{"compound": "Cs2PaO3", "space_group": "Cmcm", "method": "r2SCAN+rVV10", "average volume per atom [Å³ per atom]": 24.2}